First-principles data

We ran r2SCAN on Ag₆Al₅GaO₁₂ (No. 162) (remark: doubtful: it includes the strain energy of another functional's geometry) and found that its formation energy is -2.10 eV/atom.